Simulation summary

In24RhAs7Se24 (P1), no spin; r2SCAN+rVV10; atomic volume 28.3 Å³ per atom
ZnBeSe2 (I-42d); the Wannier-Mott model (on r2SCAN's masses and permittivity) (remark: by the Wannier-Mott model); computed binding energy of the exciton associated with the optical gap 0.05 eV
ScTa3O9 (C2/c, monoclinic); DFT (r2SCAN); computed VBM–CBM gap 4.61 eV
Cs3GeTe3 (C2/c, monoclinic); a fit to the RPA's screening (on r2SCAN's bands); range-separation parameter 1.10 Å⁻¹